We ran PET-MAD-S 1.6 (machine-learned potential) on Sn₂PbGeSeTe₃ (Pm) and found that its Voigt–Reuss–Hill shear modulus is 15.82 GPa, its E_Hill is 40.34 GPa, its maximum zone-centre vibrational frequency of the computational cell is 160.8 cm-1, its ΔH_mix relative to Sn₂Ge₂SeTe₃ (R3m) and Sn₂Pb₂SeTe₃ (R3m) is 9.968 meV atom⁻¹, its Poisson's ratio ν_H in the Hill approximation is 0.275 and its longitudinal sound velocity v_l (polycrystalline) is 2.821 km s⁻¹.

When V₂Se₃ (P1̄) is calculated with PET-OMat-S (machine-learned potential) (remark: not the ground state), the Voigt–Reuss–Hill shear modulus is 38.36 GPa, the E_Hill is 83.11 GPa, the Poisson's ratio ν_H in the Hill approximation is 0.083, the longitudinal sound velocity v_l (polycrystalline) is 3.761 km s⁻¹, the aggregate shear-wave velocity V_S is 2.536 km s⁻¹ and the θ_D from elastic constants is 309.6 K.

When GaB₄As₂P₂Sb (P1) is calculated with PET-OMAD-S (machine-learned potential), the Voigt–Reuss–Hill shear modulus is 87.82 GPa, the E_Hill is 212.3 GPa, the maximum zone-centre vibrational frequency of the computational cell is 720.5 cm-1, the ΔH_mix relative to GaB₄P₄Sb (I4̄) and GaB₄As₄Sb (I4̄) is 1.732 meV atom⁻¹, the Poisson's ratio ν_H in the Hill approximation is 0.209 and the hardness (Vickers, empirical estimate) is 13.26 GPa.

When CsCd₂BO₃Cl₂ (R32) is calculated with DFT-PBEsol, the Voigt–Reuss–Hill shear modulus is 8.15 GPa, the E_Hill is 22.00 GPa, the elastic constant C11 is 57.76 GPa, the elastic constant C12 is 25.47 GPa, the elastic constant C13 is 16.51 GPa and the elastic constant C33 is 21.00 GPa.

When AlB₂AsPSb (Cm) is calculated with PET-OMAD-S (machine-learned potential), the Voigt–Reuss–Hill shear modulus is 57.16 GPa, the E_Hill is 143.6 GPa, the maximum zone-centre vibrational frequency of the computational cell is 693.8 cm-1, the ΔH_mix relative to AlB₂P₂Sb (P3m1) and AlB₂As₂Sb (P3m1) is 0.407 meV atom⁻¹, the Poisson's ratio ν_H in the Hill approximation is 0.257 and the hardness (Vickers, empirical estimate) is 8.631 GPa.

When ordered K₂AgAuSe₁.₅S₀.₅ (Imm2) is calculated with DFT-PBEsol, the Voigt–Reuss–Hill shear modulus is 15.93 GPa, the E_Hill is 41.61 GPa, the maximum zone-centre vibrational frequency of the computational cell is 250.4 cm-1, the ΔH_mix relative to K₂AgAuS₂ (P6̄m2) and K₂AgAuSe₂ (P6̄m2) is -0.110 meV atom⁻¹, the Poisson's ratio ν_H in the Hill approximation is 0.306 and the longitudinal sound velocity v_l (polycrystalline) is 3.227 km s⁻¹.

When ordered Pt₂ZnSi₀.₇₅Ge₀.₂₅ (Cm) is calculated with MACE-MPA-0 (machine-learned potential), the Voigt–Reuss–Hill shear modulus is 40.75 GPa, the E_Hill is 108.6 GPa, the maximum zone-centre vibrational frequency of the computational cell is 346.5 cm-1, the ΔH_mix relative to Pt₂ZnSi (P21/m) and Pt₂ZnGe (P21/m) is 1.822 meV atom⁻¹, the Poisson's ratio ν_H in the Hill approximation is 0.333 and the longitudinal sound velocity v_l (polycrystalline) is 3.574 km s⁻¹.

We ran PET-OMat-S (machine-learned potential) on Sc₂Mn₃Al (R3̄m) and found that its Voigt–Reuss–Hill shear modulus is 55.00 GPa, its E_Hill is 141.9 GPa, its elastic constant C11 is 205.8 GPa, its elastic constant C12 is 125.3 GPa, its elastic constant C13 is 40.07 GPa and its elastic constant C33 is 204.4 GPa.

When SrMgZnF₆ (P312) is calculated with BEEF-vdW, the Voigt–Reuss–Hill shear modulus is 28.49 GPa, the E_Hill is 74.47 GPa, the maximum zone-centre vibrational frequency of the computational cell is 422.1 cm-1, the Poisson's ratio ν_H in the Hill approximation is 0.307, the longitudinal sound velocity v_l (polycrystalline) is 5.306 km s⁻¹ and the aggregate shear-wave velocity V_S is 2.801 km s⁻¹.

When Y₂PTe (P6₃/mmc) is calculated with PET-OMat-S (machine-learned potential), the Voigt–Reuss–Hill shear modulus is 45.36 GPa, the E_Hill is 112.2 GPa, the elastic constant C11 is 117.8 GPa, the elastic constant C12 is 37.89 GPa, the elastic constant C13 is 50.48 GPa and the elastic constant C33 is 127.9 GPa.

We ran PET-OMat-S (machine-learned potential) on Zr2ScIr6Co3 (C2/m) and found that its Voigt–Reuss–Hill shear modulus is 114.0 GPa, its E_Hill is 292.5 GPa, its maximum zone-centre vibrational frequency of the computational cell is 282.5 cm-1, its Poisson's ratio ν_H in the Hill approximation is 0.283, its longitudinal sound velocity v_l (polycrystalline) is 5.071 km s⁻¹ and its aggregate shear-wave velocity V_S is 2.791 km s⁻¹.

When In₆Ga₂PtO₈ (Fm3̄m) is calculated with DFT-PBEsol, the Voigt–Reuss–Hill shear modulus is 54.89 GPa, the E_Hill is 145.4 GPa, the elastic constant C11 is 249.5 GPa, the elastic constant C12 is 82.40 GPa, the elastic constant C44 is 41.18 GPa and the Poisson's ratio ν_H in the Hill approximation is 0.325.

When Ti7VCN7 (R3m) is calculated with PET-MAD-S 1.6 (machine-learned potential), the Voigt–Reuss–Hill shear modulus is 158.2 GPa, the E_Hill is 394.9 GPa, the elastic constant C11 is 460.6 GPa, the elastic constant C12 is 149.4 GPa, the elastic constant C13 is 175.2 GPa and the elastic constant C33 is 430.4 GPa.

When Mn₆Fe₂Co₃Ge (Amm2) is calculated with PET-OMat-S (machine-learned potential), the Voigt–Reuss–Hill shear modulus is 73.57 GPa, the E_Hill is 184.0 GPa, the maximum zone-centre vibrational frequency of the computational cell is 299.9 cm-1, the ΔH_mix relative to Mn₆Co₅Ge (Cmmm) and Mn₆Fe₅Ge (Cmmm) is 13.21 meV atom⁻¹, the Poisson's ratio ν_H in the Hill approximation is 0.251 and the longitudinal sound velocity v_l (polycrystalline) is 5.259 km s⁻¹.

When Mg₄La₃Ag₄ (Immm) is calculated with PET-OMat-S (machine-learned potential), the Voigt–Reuss–Hill shear modulus is 12.45 GPa, the E_Hill is 34.33 GPa, the Poisson's ratio ν_H in the Hill approximation is 0.379, the longitudinal sound velocity v_l (polycrystalline) is 3.367 km s⁻¹, the aggregate shear-wave velocity V_S is 1.486 km s⁻¹ and the θ_D from elastic constants is 170.1 K.

We ran MEAM (force field) on CoCu (P4/nmm) and found that its Voigt–Reuss–Hill shear modulus is 60.21 GPa, its E_Hill is 159.6 GPa, its elastic constant C11 is 200.5 GPa, its elastic constant C12 is 116.2 GPa, its elastic constant C13 is 129.2 GPa and its elastic constant C33 is 223.3 GPa.